Task: estimate the r²SCAN ΔSCF result for Li on Zn's site next to a vacancy of Se in zinc-blende ZnSe (F-43m) (charge +1, atom: Li with 3 Se at 2.42 Å, part of the defect) (remark: such values missed their lab check, which had only other elements).
Answer: Li 1s binding energy minus that of lithium substituting for zinc in charge state -1 1.38 eV, initial-state contribution to the Li 1s core-level shift relative to substitutional Li on the Zn site in charge state -1 1.24 eV and final-state contribution to the Li 1s core-level shift relative to Li on the Zn site in charge state -1 0.14 eV

Q: What does PBEsol ΔSCF on r²SCAN geometries give for Li_Ga-Vac_N in wurtzite GaN (charge -1, atom: Li with 3 N at 1.95 Å, part of the defect) (remark: such values missed their lab check, which had only other elements)?
A: The Li 1s binding energy minus that of lithium substituting for gallium in charge state -2 is 0.94 eV.

Task: estimate the HSE06 ΔSCF on r²SCAN geometries result for Li on Be's site next to interstitial H in wurtzite BeO (P63mc) (charge 0, atom: Li with 1 H at 1.68 Å, 4 O at 1.73 to 1.87 Å and 3 Be at 2.16 to 2.19 Å, part of the defect) (remark: such values missed their lab check, which had only other elements).
Answer: Li 1s binding energy minus that of lithium substituting for beryllium in charge state -1 1.26 eV

Q: What does HSE06 ΔSCF on r²SCAN geometries give for Li_Al-Vac_N in wurtzite AlN (charge -1, atom: Li with 3 N at 1.97 to 1.99 Å, part of the defect) (remark: such values missed their lab check, which had only other elements)?
A: The Li 1s binding energy minus that of lithium substituting for aluminum in charge state -2 is 0.98 eV.

Task: estimate the r²SCAN ΔSCF result for In_Hf-Liᵢ in monoclinic HfO₂ (P2₁/c, no. 14) (charge 0, atom: Li with 5 O at 1.86 to 2.11 Å, 1 In at 2.36 Å and 1 Hf at 2.62 Å, part of the defect) (remark: such values missed their lab check, which had only other elements).
Answer: Li 1s binding energy minus that of lithium substituting for hafnium in charge state -3 1.01 eV, initial-state contribution to the Li 1s core-level shift relative to substitutional Li on the Hf site in charge state -3 1.66 eV and final-state contribution to the Li 1s core-level shift relative to Li on the Hf site in charge state -3 -0.65 eV